When a Ga atom (bonded to 3 Br, and to O of the surface) of intact adsorbed GaBr3 on hydroxyl-terminated α-Al2O3(0001) at a bridging OH coverage of 15.3 nm⁻² (coverage 0.73 per nm²) is calculated with r²SCAN+rVV10, the shortest bond length Ga-Br is 2.32 Å, the longest bond length Ga-Br is 2.34 Å, the bond length Ga-O (to the surface) is 1.92 Å and the height above the adsorbate-free surface's top heavy atom is 2.2 Å.